First-principles data

Crystal  Symmetry  Case  Theory  Remark  Result
porous organosilicate glass (SiCOH) with two methyl groups to three Si (modelled as Si27C18O45H54)  -  one triplet O2 molecule, at one cell's lowest site, centred 3.1 Å from the nearest atom of the undisturbed glass, closest contact O to H 2.83 Å  rev-vdW-DF2 on r2SCAN+rVV10 geometries  not checked against measurements; the glass is a bond-switching model; the search can miss sites where the gas takes an electron or reacts  solution energy (from the free gas, negative if bound) -0.21 eV
Ta2C  P-3m1  interstitial Ru  optB86b-vdW on r2SCAN geometries  not checked against measurements; a lower, disordered structure isn't counted  solution energy (against bulk Ru) 6.30 eV